{"formula": "TlLaInCuCl6", "sg": "R3", "xc": "WC", "conduction-band effective mass [m_0]": 0.77}
{"formula": "Si6CGe5", "sg": "C222, no. 21", "case": "Ga replacing Si (GaSi) (next to 1 C), 1 of 12 replaced", "xc": "TM", "remark": "doubtful: it includes the strain energy of another functional's geometry", "energy of substitution [eV]": 0.18}
{"formula": "GeC", "sg": "P2/m", "case": "neutral C vacancy (site 2 of 2), 32-atom cell", "xc": "rVV10", "remark": "doubtful: the moment doesn't fit the electron count, so bands are partly filled on this k-mesh", "net spin magnetization integrated over the cell [μB]": 1.099, "maximum site-projected spin moment [μB]": 0.351}
{"formula": "Ge3C2", "sg": "I-4m2, no. 119", "case": "In replacing Ge (InGe) (site 1 of 4), 16.7% In doping", "xc": "DFT-LDA", "density of states N(E) averaged over approximately E_F ± 0.4 eV [states/eV per atom]": 0.163}